DFT results

We ran DD-PBE0 on HSE06 geometries on the Sc_Hf–Lu_Hf pair in monoclinic hafnium dioxide (charge -1, spin 1/2, about C1 symmetry, nucleus: O with 2 Hf at 2.00 to 2.09 Å and 1 Lu at 2.14 Å, 2.88 Å from the atom with the most spin) (remark: this charge is never the stable one) and found that its ¹⁷O A_iso is -4.08 MHz, its uniaxial hyperfine constant b of the oxygen-17 nucleus (A∥ = a + 2b) is -3.95 MHz, its ¹⁷O quadrupole coupling constant is 1.01 MHz and its atomic spin population (Voronoi partitioning) is 0.021 electrons.